r2SCAN meta-GGA gives a Cr substitutional on Fe (next to 8 Fe and 4 Ni) in tetragonal Mn-Fe-Pt-Ni compound MnFe6Pt2Ni in P4mm (with 16.7% chromium) (remark: doubtful) a density of states N(E) averaged over approximately EF ± 0.4 eV of 0.814 states/eV per atom, a spin polarization P close to the Fermi level of -11.09 %, a total magnetic moment per cell of 16.04 Bohr magnetons and a maximum spin magnetic moment on a single atom of 3.056 Bohr magnetons.